Calculated properties

optB88-vdW predicts that ordered GaSb0.75P0.25 (P-43m, cubic) has a formation energy per atom of -0.18 eV atom⁻¹. PBE gives Ag2CO3 (C2/c, monoclinic) an electron effective mass of 0.93 m₀.